* freestanding ZrO2 membrane with (-111) faces and 6 cation layers, derived from the monoclinic P21/c polymorph, bare, doped with 1 Si for Zr per 44 Å² cell, dopants in the outermost cation layer: r2SCAN on r2SCAN+rVV10 geometries (remark: the same calculation in r2SCAN+rVV10 missed its lab check) dopant segregation energy referenced to the film's central layers (negative when segregation is favoured) -1.111 eV per Si
* freestanding HfO2 membrane with (-111) faces and 6 cation layers, derived from the monoclinic P21/c polymorph, 2×1 cell, bare, doped with 1 Si for Hf per 87 Å² cell, dopants in the outermost cation layer: r2SCAN+rVV10 (remark: this method missed its lab check) dopant segregation energy referenced to the film's central layers (negative when segregation is favoured) -1.294 eV per Si
* freestanding Hf0.5Zr0.5O2 membrane with (-111) faces and 6 cation layers, derived from the monoclinic P21/c polymorph, Hf and Zr in alternate planes, bare, doped with 1 Si for Hf per 44 Å² cell, dopants in the second cation layer: r2SCAN on r2SCAN+rVV10 geometries (remark: the same calculation in r2SCAN+rVV10 missed its lab check) dopant segregation energy referenced to the film's central layers (negative when segregation is favoured) -0.019 eV per Si